First-principles data

zinc-blende boron nitride, P interstitial defect ($\mathrm{P_{i}}$), charge state +3, free-carrier scattering neglected by PBEsol (partly with r²SCAN force constants) + T-matrix and Boltzmann transport (remark: the same calculation in r2SCAN missed its lab check on dopants that give free carriers; the defect's scattering is probably a little low; from a small supercell, whose images affect the defect strongly) -> k$_L$ (300 K, defect conc. 1e17 cm⁻³) 865 W m⁻¹ K⁻¹, κ$_{ph}$ (T = 300 K, n$_{def}$ = 1 × 10¹⁸ cm⁻³) 834 W m⁻¹ K⁻¹, lattice thermal conductivity (LTC) with 1 × 10^19 defects/cm^3 at room temperature 650 W m⁻¹ K⁻¹, phonon thermal conductivity at room temperature and a defect density of 1 × 10²⁰ cm⁻³ 305 W m⁻¹ K⁻¹, phonon heat conductivity for 1 × 10²¹ defects per cubic centimeter at room temperature 108 W m⁻¹ K⁻¹
zinc-blende silicon carbide, Zn interstitial defect ($\mathrm{Zn_{i}}$), defects of charge +2 at 1 × 10²⁰ cm⁻³, no scattering by free electrons or holes by r²SCAN + T-matrix and Boltzmann transport (remark: this method missed its lab check on dopants that give free carriers; the defect's scattering is probably a little low; may not be converged in the phonon mesh) -> lattice thermal conductivity at room temperature with a boundary scattering length of 20 nm 27.8 W m⁻¹ K⁻¹, lattice thermal conductivity at room temperature with a boundary scattering length of 100 nm 57.4 W m⁻¹ K⁻¹, lattice thermal conductivity at room temperature with a boundary scattering length of 1000 nm 94.0 W m⁻¹ K⁻¹
rutile SnO2 (P42/mnm), Sb on Sn's site, charge +1, no free-carrier scattering, averaged over directions by PBEsol (partly with r²SCAN force constants) + T-matrix and Boltzmann transport (remark: the same calculation in r2SCAN missed its lab check on dopants that give free carriers; the defect's scattering is probably a little low) -> k$_L$ (300 K, defect conc. 1e17 cm⁻³) 38.4 W m⁻¹ K⁻¹, κ$_{ph}$ (T = 300 K, n$_{def}$ = 1 × 10¹⁸ cm⁻³) 38.4 W m⁻¹ K⁻¹, lattice thermal conductivity (LTC) with 1 × 10^19 defects/cm^3 at room temperature 38.2 W m⁻¹ K⁻¹, phonon thermal conductivity at room temperature and a defect density of 1 × 10²⁰ cm⁻³ 36.8 W m⁻¹ K⁻¹, phonon heat conductivity for 1 × 10²¹ defects per cubic centimeter at room temperature 29.0 W m⁻¹ K⁻¹
zinc-blende boron arsenide, Sb incorporated on the B sublattice (SbB), net charge +1, 1 unpaired e⁻, 1E20 defects/cc, free-carrier scattering omitted by r²SCAN + T-matrix and Boltzmann transport (remark: this method missed its lab check on dopants that give free carriers; leaves out scattering by the defect's spin or reorientation) -> lattice thermal conductivity at room temperature with a boundary scattering length of 20 nm 17.5 W m⁻¹ K⁻¹, lattice thermal conductivity at room temperature with a boundary scattering length of 100 nm 41.9 W m⁻¹ K⁻¹, lattice thermal conductivity at room temperature with a boundary scattering length of 1000 nm 69.5 W m⁻¹ K⁻¹
wurtzite beryllium oxide, H incorporated on the O sublattice (HO), defect charge -1, off-center H resembling an interstitial next to a vacancy, scattering by free carriers excluded, 1e20 defects per cm³, mean over crystal directions by r²SCAN + T-matrix and Boltzmann transport (remark: this method missed its lab check on dopants that give free carriers; the defect's scattering is probably a little low) -> lattice thermal conductivity at room temperature with a boundary scattering length of 20 nm 40.0 W m⁻¹ K⁻¹, lattice thermal conductivity at room temperature with a boundary scattering length of 100 nm 78.5 W m⁻¹ K⁻¹, lattice thermal conductivity at room temperature with a boundary scattering length of 1000 nm 120 W m⁻¹ K⁻¹
wurtzite aluminum nitride, Cl incorporated on the N sublattice (ClN), defects of charge +2 at 1×10²⁰ cm⁻³, no scattering by free electrons or holes, mean over crystal directions by PBEsol (partly with r²SCAN force constants) + T-matrix and Boltzmann transport (remark: the same calculation in r2SCAN missed its lab check on dopants that give free carriers; the defect's scattering is probably a little low) -> lattice thermal conductivity at room temperature with a boundary scattering length of 20 nm 25.6 W m⁻¹ K⁻¹, lattice thermal conductivity at room temperature with a boundary scattering length of 100 nm 50.2 W m⁻¹ K⁻¹, lattice thermal conductivity at room temperature with a boundary scattering length of 1000 nm 88.4 W m⁻¹ K⁻¹
indium gallium zinc oxide (R3m, #160), Fe incorporated on the Zn sublattice (FeZn), orientationally averaged, ordered configuration, 1×10²⁰ cm⁻³ defects in the +1 charge state with 5 unpaired electrons each, without scattering by free carriers by r²SCAN + T-matrix and Boltzmann transport (remark: this method missed its lab check on dopants that give free carriers; the defect's scattering is probably a little low; leaves out scattering by the defect's spin or reorientation; the real, disordered material conducts heat much less well) -> lattice thermal conductivity at room temperature with a boundary scattering length of 20 nm 5.50 W m⁻¹ K⁻¹, lattice thermal conductivity at room temperature with a boundary scattering length of 100 nm 9.85 W m⁻¹ K⁻¹, lattice thermal conductivity at room temperature with a boundary scattering length of 1000 nm 16.8 W m⁻¹ K⁻¹
zinc-blende AlP (F-43m), Ge on Al's site, charge +1, no free-carrier scattering, 1e20 defects/cm³ by r²SCAN + T-matrix and Boltzmann transport (remark: this method missed its lab check on dopants that give free carriers) -> κ$_L$ (300 K, defect mass perturbation only) 62.3 W m⁻¹ K⁻¹
wurtzite ZnO (P63mc), interstitial Li, charge +1, no free-carrier scattering, 1e20 defects/cm³, averaged over directions by PBEsol (partly with r²SCAN force constants) + T-matrix and Boltzmann transport (remark: the same calculation in r2SCAN missed its lab check on dopants that give free carriers; the defect's scattering is probably a little low) -> lattice thermal conductivity at room temperature with a boundary scattering length of 20 nm 8.64 W m⁻¹ K⁻¹, lattice thermal conductivity at room temperature with a boundary scattering length of 100 nm 15.9 W m⁻¹ K⁻¹, lattice thermal conductivity at room temperature with a boundary scattering length of 1000 nm 26.2 W m⁻¹ K⁻¹
monoclinic gallium oxide, H interstitial defect ($\mathrm{H_{i}}$), defects of charge +1 at 1×10²⁰ cm⁻³, no scattering by free electrons or holes, mean over crystal directions by HSE06 (partly with r²SCAN force constants) + T-matrix and Boltzmann transport (remark: the same calculation in r2SCAN missed its lab check on dopants that give free carriers; the defect's scattering is probably a little low) -> lattice thermal conductivity at room temperature with a boundary scattering length of 20 nm 5.31 W m⁻¹ K⁻¹, lattice thermal conductivity at room temperature with a boundary scattering length of 100 nm 8.48 W m⁻¹ K⁻¹, lattice thermal conductivity at room temperature with a boundary scattering length of 1000 nm 12.8 W m⁻¹ K⁻¹
corundum (alumina), Hf incorporated on the Al sublattice (HfAl), defects of charge +1 at 1×10²⁰ cm⁻³, no scattering by free electrons or holes, mean over crystal directions by HSE06 (partly with r²SCAN force constants) + T-matrix and Boltzmann transport (remark: the same calculation in r2SCAN missed its lab check on dopants that give free carriers; the defect's scattering is probably a little low; may not be converged in the phonon mesh) -> lattice thermal conductivity at room temperature with a boundary scattering length of 20 nm 10.6 W m⁻¹ K⁻¹, lattice thermal conductivity at room temperature with a boundary scattering length of 100 nm 15.7 W m⁻¹ K⁻¹, lattice thermal conductivity at room temperature with a boundary scattering length of 1000 nm 21.3 W m⁻¹ K⁻¹
wurtzite gallium nitride, Rh incorporated on the Ga sublattice (RhGa), defects of charge +2 at 1×10²⁰ cm⁻³, no scattering by free electrons or holes, mean over crystal directions by r²SCAN + T-matrix and Boltzmann transport (remark: this method missed its lab check on dopants that give free carriers; the defect's scattering is probably a little low) -> lattice thermal conductivity at room temperature with a boundary scattering length of 20 nm 15.9 W m⁻¹ K⁻¹, lattice thermal conductivity at room temperature with a boundary scattering length of 100 nm 34.1 W m⁻¹ K⁻¹, lattice thermal conductivity at room temperature with a boundary scattering length of 1000 nm 67.9 W m⁻¹ K⁻¹
bixbyite In2O3 (Ia-3), Si on In's site, S6-symmetric In site, charge +1, no free-carrier scattering, 1e20 defects/cm³ by PBEsol (partly with r²SCAN force constants) + T-matrix and Boltzmann transport (remark: the same calculation in r2SCAN missed its lab check on dopants that give free carriers; the defect's scattering is probably a little low) -> κ$_L$ (300 K, defect IFC perturbation only) 12.1 W m⁻¹ K⁻¹
diamond cubic silicon (Fd-3m, #227), C interstitial defect ($\mathrm{C_{i}}$), uncharged defects, concentration 1×10^20 cm^-3 by HSE06 (partly with r²SCAN force constants) + T-matrix and Boltzmann transport (remark: the same calculation in r2SCAN missed its lab check; rough, as its electronic state depends on the k-points; rough, as an atom is too loosely held to be harmonic) -> lattice thermal conductivity at room temperature with defect scattering from force-constant changes only (defect mass neglected) 70.8 W m⁻¹ K⁻¹
rock-salt magnesium oxide, Cr incorporated on the Mg sublattice (CrMg), defect charge +1, spin moment 3 μ$_B$, concentration 1·10²⁰ cm⁻³, neglecting scattering by free electrons and holes by r²SCAN + T-matrix and Boltzmann transport (remark: this method missed its lab check on dopants that give free carriers; leaves out scattering by the defect's spin or reorientation) -> κ$_L$ (300 K, defect mass perturbation only) 47.5 W m⁻¹ K⁻¹
beta-silicon nitride (P6$_3$/m, #176), B incorporated on the Si sublattice (BSi), defects of charge -1 at 1 × 10²⁰ cm⁻³, no scattering by free electrons or holes by HSE06 (partly with r²SCAN force constants) + T-matrix and Boltzmann transport (remark: the same calculation in r2SCAN missed its lab check on dopants that give free carriers; the defect's scattering is probably a little low; this method makes the pure crystal's conductivity far too high) -> lattice thermal conductivity perpendicular to the c axis at room temperature 122 W m⁻¹ K⁻¹, κ$_L$ ∥ c at room temperature 263 W m⁻¹ K⁻¹